DFT results

According to PBEsol, the (100) surface of WMo2Ge6 in Fmmm (9.3 Å film) has a surface energy per unit area of 1.95 J m-2.

According to HSE12s, B2 VRu(110) surface in Pm-3m (12.6 Å slab) has a work function φ of 4.62 eV.

According to HISS, Fe2CoPtB2(110) surface in Fmm2 (3.7 Å slab) (remark: doubtful: the run may have ended in a false, metastable or unconverged electronic or spin state) has a N(E) within ~0.2 eV of E_F of 0.209 states/eV per atom, a spin polarisation of the electronic states near the Fermi level of 5.08 % and a largest local magnetic moment (spin contribution) of 3.205 Bohr magnetons.

At the PBEsol level, Mg5Hf3 in P4/mmm (remark: without LO-TO splitting) shows an ω_max(Γ) of 242 cm-1.